an O vacancy with added H near the interface of amorphous Al2O3 on amorphous In3GaZn2O8, 1.3 Å into the amorphous Al2O3 from interface 1 by DFT (r2SCAN) (remark: one site in one model; a nearby site is lower; a lower state of another sort isn't counted; a lower structure may be missing; the passivant doesn't stay bonded at the defect; includes a wider rearrangement of the stack; its depth differs with its charge; not checked against measurements) → binding energy (positive if bound) relative to interstitial H 5.8 Å into the amorphous Al2O3, Fermi level at the VBM of amorphous In3GaZn2O8 1.23 eV, EB, positive when bound, relative to interstitial H 5.8 Å deep in amorphous Al2O3, EF = E_CBM of amorphous In3GaZn2O8 1.23 eV